Computed values

## CoAl in Pm-3m, free-standing [100] nanowire (d = 2.11 nm), periodic Al44Co44 cell of 88 atoms, current parallel to the wire, at 300 K
r²SCAN on rescaled PBEsol geometries results
remark: not checked against measurements; another spin state competes
ballistic conductance: 23.0 G₀
ballistic conductance per cross-sectional area: 0.510 ×10¹⁵ S/m²
ratio to the bulk's ballistic conductance per area: 1.22
ratio to the bulk's conductivity (at the same constant relaxation time): 1.06
share of the ballistic conductance in the majority spin channel: 55 %

## TiN in Fm-3m, free-standing [100] nanowire (d = 1.6 nm), periodic Ti45N45 cell of 90 atoms, current parallel to the wire, at 300 K
r2SCAN results
remark: not checked against measurements
ballistic conductance: 26.8 G₀
ballistic conductance per cross-sectional area: 1.03 ×10¹⁵ S/m²
ratio to the bulk's ballistic conductance per area: 0.915
ratio to the bulk's conductivity (at the same constant relaxation time): 0.656

## Pd2Al3 in P-3m1, free-standing 0.74 nm diameter [10-10] nanowire, 20 atoms per repeat, as Al12Pd8, 300 K, current along the wire
PBEsol + non-self-consistent spin-orbit coupling on rescaled r²SCAN geometries results
remark: not checked against measurements; partly reconstructed from the ideal cut; a lower structure may have been missed; very sensitive to the Fermi level
ballistic conductance (Fermi level shifted by -0.2 eV): 1.32 G₀
ballistic conductance (Fermi level shifted by -0.1 eV): 1.20 G₀
ballistic conductance (Fermi level shifted by +0.1 eV): 3.16 G₀
ballistic conductance (Fermi level shifted by +0.2 eV): 2.56 G₀

## Al2Sc in Fd-3m, free-standing [110] nanowire (d = 0.8 nm), periodic Al10Sc5 cell of 15 atoms, current parallel to the wire, at 300 K
PBEsol on rescaled r²SCAN geometries results
remark: not checked against measurements
ballistic conductance: 2.10 G₀
ballistic conductance per cross-sectional area: 0.324 ×10¹⁵ S/m²
ratio to the bulk's ballistic conductance per area: 0.595
ratio to the bulk's conductivity (at the same constant relaxation time): 0.328
share of the ballistic conductance in the majority spin channel: 43 %

## OsSi in Pm-3m, free-standing 0.48 nm diameter [110] nanowire, 6 atoms per repeat, as Os3Si3, 300 K, current along the wire
RPBE on rescaled r²SCAN geometries results
remark: not checked against measurements; partly reconstructed from the ideal cut; gapped, so only thermal carriers conduct and the value is very unsure
ballistic conductance: 0.512 G₀
ballistic conductance per cross-sectional area: 0.212 ×10¹⁵ S/m²
ratio to the bulk's ballistic conductance per area: 0.441
ratio to the bulk's conductivity (at the same constant relaxation time): 0.0716

## PtAl2 in Fm-3m, free-standing 0.76 nm diameter [110] nanowire, 11 atoms per repeat, as Al7Pt4, 300 K, current along the wire
PBEsol on rescaled r²SCAN geometries results
remark: not checked against measurements; very sensitive to the Fermi level; run without spin, though it may be magnetic
ballistic conductance (Fermi level shifted by -0.2 eV): 1.94 G₀
ballistic conductance (Fermi level shifted by -0.1 eV): 1.57 G₀
ballistic conductance (Fermi level shifted by +0.1 eV): 4.24 G₀
ballistic conductance (Fermi level shifted by +0.2 eV): 3.49 G₀

## TaP in I41md, free-standing [100] nanowire (d = 1.7 nm), periodic Ta24P24 cell of 48 atoms, current parallel to the wire, at 300 K
PBEsol on rescaled r²SCAN geometries results
remark: not checked against measurements; another spin state competes
ballistic conductance: 6.39 G₀
ballistic conductance per cross-sectional area: 0.220 ×10¹⁵ S/m²
ratio to the bulk's ballistic conductance per area: 4.32
ratio to the bulk's conductivity (at the same constant relaxation time): 1.11
share of the ballistic conductance in the majority spin channel: 53 %

## HfSi2 in Cmcm, free-standing [001] nanowire (d = 0.41 nm), periodic HfSi2 cell of 3 atoms, current parallel to the wire, at 300 K
RPBE on rescaled r²SCAN geometries results
remark: not checked against measurements; functionals differ widely on its moments; another spin state competes
ballistic conductance: 2.17 G₀
ballistic conductance per cross-sectional area: 1.23 ×10¹⁵ S/m²
ratio to the bulk's ballistic conductance per area: 2.88
ratio to the bulk's conductivity (at the same constant relaxation time): 1.87
share of the ballistic conductance in the majority spin channel: 54 %

## Pt2Si in I4/mmm, free-standing [110] nanowire (d = 0.65 nm), periodic Pt8Si4 cell of 12 atoms, current parallel to the wire, at 300 K
RPBE on rescaled r²SCAN geometries results
remark: not checked against measurements; partly reconstructed from the ideal cut
ballistic conductance (Fermi level shifted by -0.2 eV): 2.01 G₀
ballistic conductance (Fermi level shifted by -0.1 eV): 2.22 G₀
ballistic conductance (Fermi level shifted by +0.1 eV): 2.07 G₀
ballistic conductance (Fermi level shifted by +0.2 eV): 2.87 G₀

## Ta2Si in I4/mcm, free-standing [001] nanowire (d = 0.64 nm), periodic Ta6Si4 cell of 10 atoms, current parallel to the wire, at 300 K
PBEsol on rescaled r²SCAN geometries results
remark: not checked against measurements; functionals differ widely on its moments
ballistic conductance (Fermi level shifted by -0.2 eV): 2.21 G₀
ballistic conductance (Fermi level shifted by -0.1 eV): 1.72 G₀
ballistic conductance (Fermi level shifted by +0.1 eV): 0.923 G₀
ballistic conductance (Fermi level shifted by +0.2 eV): 1.07 G₀

## ZrSi2 in Cmcm, free-standing [100] nanowire (d = 1.32 nm), periodic Zr10Si20 cell of 30 atoms, current parallel to the wire, at 300 K
PBEsol on rescaled r²SCAN geometries results
remark: not checked against measurements; partly reconstructed from the ideal cut
ballistic conductance: 3.67 G₀
ballistic conductance per cross-sectional area: 0.212 ×10¹⁵ S/m²
ratio to the bulk's ballistic conductance per area: 0.624
ratio to the bulk's conductivity (at the same constant relaxation time): 0.249